At the HISS level, O-deficient site (V_O) with 2 H added, close to the a-La2O3/a-SiO2 interface (1.6 Å from interface 1 on the amorphous SiO2 side) (remark: one site in one model; not checked against measurements) shows an E_b relative to 2 free H atoms (positive if bound), at fixed charge q = 0 of 5.18 eV and a total detachment energy of 2 H to free atoms, Fermi level at the conduction band edge of amorphous La2O3 of 5.18 eV.
According to r2SCAN, a V_O–2H complex near the HfO2/Si(001) interface (d = 6.5 Å from interface 1 (upper Si(001)/a-HfO2 interface) into amorphous HfO2) (remark: one site in one model; not checked against measurements) has an E_b relative to 2 free H atoms (positive if bound), at fixed charge q = 0 of 5.98 eV and an energy gained on binding 2 isolated hydrogen atoms, Fermi level at the CBM of Si of 5.59 eV.
According to r2SCAN, an O vacancy decorated with 2 H atoms in the interfacial region of Al2O3 on cation-terminated In0.5Ga0.5As(001) (depth 0.1 Å in In0.5Ga0.5As from interface 1, upper cation-terminated In0.5Ga0.5As(001)/Al2O3 interface) (remark: one site in one model; not checked against measurements) has an E_b relative to 2 free H atoms (positive if bound), at fixed charge q = +2 of 5.58 eV, an E_b relative to 2 free H atoms (positive if bound), at fixed charge q = 0 of 4.24 eV, a binding energy relative to 2 atomic H (positive if bound), E_F = 0 at the In0.5Ga0.5As VBM of 4.60 eV, a binding energy relative to 2 free H atoms (positive if bound), Fermi level at mid-gap of In0.5Ga0.5As of 4.41 eV and a dissociation energy into 2 free H atoms, Fermi level at the CBM of In0.5Ga0.5As of 4.24 eV.
According to HISS, In-deficient site (V_In) with 2 H added, close to the a-HfO2/a-In2O3 interface (3.0 Å from interface 1 on the amorphous In2O3 side) (remark: one site in one model; includes a wider rearrangement of the stack; not checked against measurements) has an E_b relative to 2 free H atoms (positive if bound), at fixed charge q = +3 of 9.21 eV, an E_b relative to 2 free H atoms (positive if bound), at fixed charge q = +1 of 9.31 eV, an E_b relative to 2 free H atoms (positive if bound), at fixed charge q = 0 of 7.89 eV, an E_b relative to 2 free H atoms (positive if bound), at fixed charge q = -1 of 8.36 eV, a total binding energy with respect to 2 isolated H atoms (positive = stable), Fermi level at the a-In2O3 valence band edge of 11.98 eV and a total binding energy with respect to 2 isolated H atoms (positive = stable), Fermi level at the middle of the a-In2O3 band gap of 9.31 eV.
According to r2SCAN, an O vacancy with added 2 H near the interface of orthorhombic HfO2(100) on amorphous SiO2 (0.7 Å into the orthorhombic HfO2 from interface 1) (remark: one site in one model; not checked against measurements) has an E_b relative to 2 free H atoms (positive if bound), at fixed charge q = +1 of 4.77 eV, an E_b relative to 2 free H atoms (positive if bound), at fixed charge q = 0 of 6.10 eV and a binding energy (positive if bound) relative to 2 free H atoms (Fermi level at the CBM of orthorhombic HfO2) of 6.10 eV.
At the r2SCAN level, a near-interface O vacancy holding 2 H atoms at Al2O3 on (0001)-oriented 4H-SiC (a-Al2O3, 0.8 Å from interface 1 with the Si-terminated (0001) face of 4H-SiC) (remark: one site in one model; a lower structure may be missing; not checked against measurements) shows an E_b relative to 2 free H atoms (positive if bound), at fixed charge q = +2 of 6.00 eV and a binding energy (positive if bound) relative to 2 free H atoms (Fermi level at the VBM of 4H-SiC) of 6.00 eV.